BaMnO3 in R3m by DFT-r2SCAN -> net magnetic moment 0.20 μB/atom
IrRuCl6, sheet, -1% uniaxial strain along a shortest lattice vector by DFT-PBEsol -> net magnetic moment 0.12 μB/atom